The point defect Ge_{Be} in wurtzite beryllium oxide (space group P6_3mc, #186) (defect charge q = 0, n_def = 1 × 10^20 cm^-3, T = 300 K, RTA solution) was studied in r2SCAN + T-matrix and Boltzmann transport (remark: this method missed its lab check), where its cut-off frequency below which phonon modes account for 50% of the lattice heat conduction equals 11 THz and its MFP at the 50% point of the phonon thermal conductivity accumulation function equals 30 nm.

Be on Si's site in 4H-SiC (space group P63mc) (4H polytype, hexagonal (h) Si site, charge -2, no free-carrier scattering, 1e20 defects/cm³, 300 K, relaxation-time approximation) was studied in PBEsol (partly with r2SCAN force constants) + T-matrix and Boltzmann transport (remark: the same calculation in r2SCAN missed its lab check on dopants that give free carriers; the defect's scattering is probably a little low; the change in the bonds probably reaches beyond the atoms calculated), where its cut-off frequency below which phonon modes account for 50% of the lattice heat conduction equals 4.1 THz and its MFP at the 50% point of the phonon thermal conductivity accumulation function equals 1000 nm.